compound & symmetry & functional & wavenumber of the lowest-lying optical phonon at the Brillouin zone centre (negative if imaginary) [1/cm] \\
\hline
CsRbNiF6 & F-43m, No. 216 & MACE-MPA-0 (machine-learned potential) & 64.92 \\